Computed values

amorphous ternary oxide containing indium and gallium in a mole ratio of 1 to 5, O atom (bonded to 3 Ga; 2.72 Å from the defect) at an O vacancy holding one H (charge +1; as H on metal; the missing O was bonded to 3 Ga; nearest metals Ga at 1.8 Å, Ga at 2.0 Å, Ga at 2.1 Å, Ga at 3.1 Å and Ga at 3.6 Å) by r2SCAN meta-GGA (remark: not checked against measurements; a learned potential made the glass; without the cell's charged background, about 0.2 eV higher per unit of positive charge; with the core hole its sign may differ) -> initial-state ΔBE(O 1s) vs. the O mean in the defect-free film 0.36 eV, initial-state O 1s core-level binding energy shift relative to the same atom in the defect-free structure -0.16 eV
α-alumina, C–Si defect pair (C_O–Si_Al), charge state 0, C1 symmetry by r2SCAN meta-GGA -> carbon–silicon bond distance in the defect center 1.791 Å, total spin moment m_spin 1 Bohr magnetons
gas-phase dissociation NiCl2(NHMe2) → NiCl2 + HNMe2 by CCSD(T)//ωB97X-D3(BJ) (remark: not checked against measurements) -> BDE(0 K) 1.57 eV
beta-gallium oxide (No. 12), Ca–N defect pair (Ca_Ga–N_O), charge +3, spin 1/2, on the O site with 3 Ga at a mean 1.91 Å and the Ga site with 6 O at a mean 2.00 Å, about C1 symmetry, nucleus: Ca with 5 O at 2.13 to 2.33 Å, part of the defect, 3.39 Å from the atom with the most spin by r2SCAN on HSE06 geometries (remark: the isotropic part lacks core polarization) -> a_iso for calcium-43 -0.26 MHz, anisotropic ⁴³Ca hyperfine constant b (A∥ = a + 2b) -0.23 MHz
a-InGaZnO (In:Ga:Zn = 2:1:2), O atom (bonded to 1 Ga and 2 Zn; to 1 In, 1 Ga and 2 Zn without the defect; 3.36 Å from the defect) at an O vacancy holding two H (charge +2; as one H on metal and a hydroxyl; the missing O was bonded to 2 In and 1 Zn; nearest metals In at 1.8 Å, Zn at 2.5 Å, Zn at 2.7 Å, In at 2.8 Å and Zn at 3.2 Å) by r2SCAN meta-GGA (remark: not checked against measurements; a learned potential made the glass; the structure isn't a minimum in HSE06; includes a lasting rearrangement of the glass; without the cell's charged background, about 0.2 eV higher per unit of positive charge; with the core hole its sign may differ) -> initial-state ΔBE(O 1s) vs. the O mean in the defect-free film 0.06 eV, initial-state O 1s core-level binding energy shift relative to the same atom in the defect-free structure -0.32 eV
GaN(0001), with three Cl for every four top Ga atoms, one impact of a neutral 35 eV Ar atom, incident along the normal, on a line that passes 1.42 Å from Cl 1.8 Å above the top and 0.16 Å from Ga 0.1 Å below the top, slab at 0 K, depths below the host's highest atom, negative above it by r2SCAN molecular dynamics (remark: one trajectory, not a mean) -> depth of the impinging particle after 1 fs of simulation time -5.22 Å, depth of the impinging particle after 6 fs of simulation time -4.57 Å, depth of the impinging particle after 11 fs of simulation time -3.92 Å, depth of the impinging particle after 16.2 fs of simulation time -3.28 Å, depth of the impinging particle after 21.7 fs of simulation time -2.64 Å, depth of the impinging particle after 28 fs of simulation time -2.02 Å
gallium arsenide, Te–vacancy defect pair (Te_As–V_Ga), charge 0, spin 1, about C3v symmetry, nucleus: As with 3 Ga at 2.44 to 2.46 Å, with the most spin, mean of 3 alike by PBEsol on HSE06 geometries (remark: the ground state is unsure; probably depends on the cell's size; the isotropic part lacks core polarization; in a test radical the isotropic part was over 25% off the all-electron value) -> Fermi contact hyperfine constant of ⁷⁵As 125 MHz, axial component T of the As-75 hyperfine tensor (A∥ = a_iso + 2T) 37.6 MHz
adsorbate-free Ge(100) with buckled Ge-Ge dimers in a p(2×2) arrangement, C atom (in C9H17N2Zr; bonded to 3 H and N; one of 4 alike) of the adsorbed product of the step ZrCp(NMe2)3 → Zr(C5H5)(NMe2)2* + NMe2*, 0.78 nm⁻² coverage by r2SCAN ΔSCF on r2SCAN+rVV10 geometries (remark: not checked against measurements; the product may have lower forms) -> ΔBE(C 1s) relative to C bound to 3 H and N in CpZr(NMe2)3 vapor -0.19 eV, initial-state part of the C 1s shift (relative to C bonded to 3 H and N in gaseous ZrCp(NMe2)3) 1.49 eV, final-state effect on the C 1s BE shift relative to C bonded to 3 H and N in gaseous ZrCp(NMe2)3 -1.68 eV
clean Rh(111), Br atom (bonded to Si) of intact adsorbed SiBr4, 1.01 nm⁻² coverage by PBEsol ΔSCF on r2SCAN+rVV10 geometries (remark: not checked against measurements; at best metastable, as a reacted form is lower; a charge-transfer final state, so the main line may lie higher) -> Br 3d5/2 binding energy shift relative to Br bonded to Si in gas-phase SiBr4 (work function of the adsorbate-free surface added) -1.11 eV
wet-etch step in which aqueous H3O⁺ breaks the Si-Br bond of Si(SiH3)3-Br (a model cluster for silicon previously etched with a halogen) by acid hydrolysis, 1 additional explicit water molecule(s), etchant 1 mol/L, associative pathway by PBE0-D3(BJ)/SMD//B3LYP-D4 (remark: this method missed its lab check; rough, as its top isn't a saddle; with so few waters the barrier may be far off) -> maximum Gibbs energy rise from the reactants or any minimum to a later transition state at 25 °C 123.1 kJ mol⁻¹, base-10 logarithm of the per-bond Eyring rate in s⁻¹ at 25 °C and an etchant concentration of 1 mol L⁻¹ -8.8
hexagonal hafnium diboride (No. 191), O trapped at a vacancy of Hf, O adjacent to 1 B, relative to the defect-free crystal and gas-phase O2, pure Hf as reservoir for the removed Hf by r2SCAN+rVV10 on rescaled r2SCAN geometries (remark: not checked against measurements) -> heat of solution without zero-point correction 4.86 eV, solution energy including r2SCAN zero-point energy 4.90 eV
surface reaction SiH3Cl_ad → SiH3_ad + Cl_ad on Si-terminated TaSi2(10-12) in the presence of 7.9 coadsorbed Br per nm², in-plane cell area 1.53 nm² by rev-vdW-DF2 (remark: this method missed its lab check on clean surfaces' barriers; the surface itself rearranges; the layer rearranges into a lower form than its reference; an adsorbed state may be short-lived; the layer has a lower arrangement that the search missed; the layer rearranges into a higher form than its reference, and a lower one may exist; may include a further rebuilding of the surface) -> Ea of the reverse step, with the products adsorbed apart as the reference 0.63 eV